- Ta5NbAs3P3 (P3m1, No. 156), neutral O interstitial (O_i), 36-atom cell, μ_i = μ_i(pure element): DFT (PBEsol) formation energy -2.16 eV
- Ca3Mg3In2 (P-62m), neutral In vacancy, 24-atom cell: r2SCAN+rVV10 near-Fermi-level density of states (DOS, window half-width ≈ 0.4 eV) 0.661 states/eV per atom
- Hf3Zr2Nb2N7 (R3m): DFT (r2SCAN) enthalpy of formation -1.70 eV per atom
- Mg4Rh3Cu (I4/mmm), (100) surface, 4.4 Å film: hybrid DFT (HSE06) theoretical bandgap energy 0.00 eV
- HfZr6In (P-6m2): revTPSS (remark: doubtful: it includes the strain energy of another functional's geometry) enthalpy of formation -0.11 eV per atom
- Ag2In2Se3Te (C2), Ga substituting for In, 1 in 8: r2SCAN+D3(BJ) energy of substitution 0.04 eV
- GaAlSe3, neutral Al vacancy in a sheet, 60-atom cell, from the pure elements: MACE-MPA-0 (machine-learned potential) formation energy 3.28 eV
- Co4Pd3Ni3 (P3m1, No. 156), substitutional In impurity at the Pd site (In_Pd) (site 1 of 3), 16.7% In-doped: GAM near-Fermi-level density of states (DOS, window half-width ≈ 0.4 eV) 1.123 states/eV per atom, spin polarization near the Fermi level -72.05 %, cell spin magnetic moment 20.21 μ_B, maximum spin magnetic moment on a single atom 2.013 μ_B